Simulation summary

OsAl [Pm-3m], free-standing 0.96 nm diameter [100] nanowire, 16 atoms per repeat, as Al8Os8 / r²SCAN (remark: partly reconstructed from the ideal cut) / mean change in bond length after relaxation, relative to the as-cut structure: 1.4 % / maximum wire width measured from nucleus to nucleus: 8.3 Å